Computed values

Formula & Space group & Theory & Result \\
\hline
Li$_{2}$HgGeF$_{8}$ & C2/m & r²SCAN shifted to the HSE06 gap & real part of the refractive index for E ∥ b at 589 nm 1.48; n(589 nm) nearly ⊥ ab 1.51; RI at 589 nm (vibration direction 4° from a) 1.57 \\
Am$_{2}$SiO$_{4}$(CO$_{3}$) & P$\bar{1}$ & r2SCAN & calculated E$_{g}$ (direct) 0.47 eV; calculated fundamental gap including spin–orbit effects 0.33 eV \\
YPd7P2 & I4/mmm & r2SCAN & real part ε$_{1}$ of the complex permittivity for 633 nm light 5.0; imaginary dielectric function ε$_{2}$(633 nm) 23 \\
ZrTiTe4 & P2/m & r²SCAN+rVV10 & elastic stiffness constant C$_{44}$ 15.5 GPa; elastic stiffness constant C$_{55}$ 15.2 GPa; elastic stiffness constant C$_{66}$ 29.4 GPa; elastic stiffness constant C$_{15}$ 5.2 GPa; elastic stiffness constant C$_{25}$ -5.0 GPa; elastic stiffness constant C$_{35}$ -0.1 GPa \\
C$_{6}$H$_{4}$F$_{2}$O & P2$_{1}$2$_{1}$2$_{1}$ & HSE06 & calculated E$_{g}$ (direct) 5.43 eV; calculated fundamental gap including spin–orbit effects 5.34 eV \\
Zn2InTaN4 & Pmn21 & r2SCAN & electron band mass 0.56 m_0 \\
RaFe2S4 & I4/m & r2SCAN & average QTAIM atomic volume of Ra 31.5 Å³; average QTAIM atomic volume of Fe 11.2 Å³; average QTAIM atomic volume of S 28.0 Å³ \\
Ti$_{4}$CSb$_{2}$ & Pbam & r2SCAN & mean Bader charge on titanium atoms 1.28 e; mean Bader charge on carbon atoms -2.29 e; mean Bader charge on antimony atoms -1.41 e \\